Simulation summary

HgBeO2 in I-42d, tetragonal; DFT-r2SCAN; principal component of the electric field gradient at the beryllium site: -0.046 ×10²¹ V/m²; electric field gradient asymmetry η at the beryllium nucleus: 0.00; magnitude of the Be quadrupole coupling constant: 0.059 MHz; highest pure quadrupole resonance frequency of beryllium: 0.029 MHz; principal component of the electric field gradient at the oxygen site: -3.14 ×10²¹ V/m²; electric field gradient asymmetry η at the oxygen nucleus: 0.91
KAcPo2 in R-3m, rhombohedral; r²SCAN+rVV10; principal component of the electric field gradient at the potassium site: -0.35 ×10²¹ V/m²; electric field gradient asymmetry η at the potassium nucleus: 0.00; magnitude of the K quadrupole coupling constant: 0.517 MHz; highest pure quadrupole resonance frequency of potassium: 0.258 MHz; principal component of the electric field gradient at the actinium site: 2.90 ×10²¹ V/m²; electric field gradient asymmetry η at the actinium nucleus: 0.00
AlPS4 in P-42c, tetragonal; r²SCAN+rVV10; principal component of the electric field gradient at the sulfur site: 18.1 ×10²¹ V/m²; electric field gradient asymmetry η at the sulfur nucleus: 0.48; magnitude of the S quadrupole coupling constant: 30.4 MHz; highest pure quadrupole resonance frequency of sulfur: 15.8 MHz
BiNiTaO6 in P42nm, tetragonal; r²SCAN+U; principal component of the electric field gradient at the bismuth site: -9.52 ×10²¹ V/m²; electric field gradient asymmetry η at the bismuth nucleus: 0.24; magnitude of the Bi quadrupole coupling constant: 97.1 MHz; highest pure quadrupole resonance frequency of bismuth: 16.1 MHz; principal component of the electric field gradient at the nickel site: -1.59 ×10²¹ V/m²; electric field gradient asymmetry η at the nickel nucleus: 0.50
Fr2Th(AsO4)2 in I41/amd, tetragonal; DFT-r2SCAN; principal component of the electric field gradient at the arsenic site: -1.78 ×10²¹ V/m²; electric field gradient asymmetry η at the arsenic nucleus: 0.69; magnitude of the As quadrupole coupling constant: 13.4 MHz; highest pure quadrupole resonance frequency of arsenic: 7.22 MHz
C5H8CuO5 in P21/c, monoclinic; r²SCAN+rVV10; principal component of the electric field gradient at the copper site: -14.4 ×10²¹ V/m²; electric field gradient asymmetry η at the copper nucleus: 0.47; magnitude of the Cu quadrupole coupling constant: 76.6 MHz; highest pure quadrupole resonance frequency of copper: 39.7 MHz
TlMo3Se3 in P63/m; r²SCAN+rVV10; principal component of the electric field gradient at the selenium site: -7.54 ×10²¹ V/m²; electric field gradient asymmetry η at the selenium nucleus: 0.70
La4CNCl2 in P2/m, monoclinic; DFT-r2SCAN; principal component of the electric field gradient at the carbon site: 0.58 ×10²¹ V/m²; electric field gradient asymmetry η at the carbon nucleus: 0.10; principal component of the electric field gradient at the nitrogen site: 0.58 ×10²¹ V/m²; electric field gradient asymmetry η at the nitrogen nucleus: 0.58; magnitude of the N quadrupole coupling constant: 0.286 MHz; highest pure quadrupole resonance frequency of nitrogen: 0.256 MHz
La3WO6(BO3) in P63, hexagonal; DFT-r2SCAN; principal component of the electric field gradient at the boron site: 2.68 ×10²¹ V/m²; electric field gradient asymmetry η at the boron nucleus: 0.00; magnitude of the B quadrupole coupling constant: 2.63 MHz; highest pure quadrupole resonance frequency of boron: 1.32 MHz
RbTl2In3Cl6 in C2/m, monoclinic; r²SCAN+rVV10; principal component of the electric field gradient at the rubidium site: -0.65 ×10²¹ V/m²; electric field gradient asymmetry η at the rubidium nucleus: 0.58; magnitude of the Rb quadrupole coupling constant: 2.11 MHz; highest pure quadrupole resonance frequency of rubidium: 1.11 MHz; principal component of the electric field gradient at the thallium site: 1.14 ×10²¹ V/m²; electric field gradient asymmetry η at the thallium nucleus: 0.27
Rh2HfSn in I4/mmm; DFT-r2SCAN; principal component of the electric field gradient at the rhodium site: -4.72 ×10²¹ V/m²; electric field gradient asymmetry η at the rhodium nucleus: 0.00; principal component of the electric field gradient at the hafnium site: -4.86 ×10²¹ V/m²; electric field gradient asymmetry η at the hafnium nucleus: 0.00; magnitude of the Hf quadrupole coupling constant: 396 MHz; highest pure quadrupole resonance frequency of hafnium: 84.8 MHz
Sr3LaPd8 in R3m, rhombohedral; DFT-r2SCAN; principal component of the electric field gradient at the lanthanum site: 0.32 ×10²¹ V/m²; electric field gradient asymmetry η at the lanthanum nucleus: 0.00; magnitude of the La quadrupole coupling constant: 1.60 MHz; highest pure quadrupole resonance frequency of lanthanum: 0.343 MHz